Simulation summary

formula	space group	method	result
Mg14ZrZn	P-6m2	r2SCAN meta-GGA	unscreened plasma energy of the conduction electrons 3.97 eV; lowest of the three principal unscreened plasma energies 3.20 eV; lowest plasmon energy 11.45 eV; negative of the ratio of the real to the imaginary part of the permittivity at 633 nm 1.2; solar absorptivity of the opaque material 21 %; light transmittance τ_v of a 10 nm layer 20 %
intermetallic TaVRhIr	I-4m2, tetragonal	r2SCAN meta-GGA	maximum ρλ over the transport axes 14.1 ×10⁻¹⁶ Ω m²
yttrium palladium copper germanide Y₂Pd₃CuGe₄	P-4m2, tetragonal	r2SCAN meta-GGA	C_abs/V of a small sphere in water (400–700 nm) 23 μm²/μm³; C_abs/V of a small sphere in water (700–1350 nm) 5.7 μm²/μm³
Au2S	P4/nmm	r²SCAN+rVV10	mean Bader atomic volume of gold 23.6 Å^3; mean Bader atomic volume of sulfur 20.1 Å^3
intermetallic Mg₅Ag₄Ga	P4/mmm, tetragonal	r2SCAN meta-GGA	Im ε_inter at ħω = 0.5 eV 75; Im ε_inter at ħω = 0.75 eV 29; Im ε_inter at ħω = 1 eV 19; Im ε_inter at ħω = 1.25 eV 35; Im ε_inter at ħω = 1.5 eV 25; Im ε_inter at ħω = 2 eV 17
calcium indium selenide CaIn₂Se₄	Cccm, orthorhombic	r²SCAN+rVV10	5s orbital population per In atom (occupied states) 1.0; indium 5s band centre (filled states only, valence band top at zero) -5.61 eV; 5p orbital population per In atom (occupied states) 1.6; 4p orbital population per Se atom (occupied states) 4.7; selenium 4p band centre (filled states only, valence band top at zero) -1.90 eV
HfFe3B2	P6/mmm	r2SCAN meta-GGA	saturation magnetisation μ_0M_s 0.79 T; spin polarisation at the Fermi level -50 %
calcium indium molybdenum fluoride CaInMoF₆	P-31c, trigonal	r²SCAN+U	VBM offset between the two spin channels 0.51 eV; energy of the other spin channel's band edge above the conduction band minimum 0.21 eV
CsRbGeOS2	C2/m	r²SCAN+rVV10	computed energy gap 3.4 eV
Rb₈SSb₂	Immm, orthorhombic	r²SCAN+rVV10	average partial charge on rubidium by Bader partitioning 0.70 e; average partial charge on antimony by Bader partitioning -2.00 e; average partial charge on sulfur by Bader partitioning -1.57 e
intermetallic Sc₃Cu₂	P4/mmm, tetragonal	r2SCAN meta-GGA	maximum ρλ over the transport axes 81.1 ×10⁻¹⁶ Ω m²
La2Ir4BiSb3	P-4m2	r2SCAN meta-GGA	DOS at the Fermi level 0.55 per eV per atom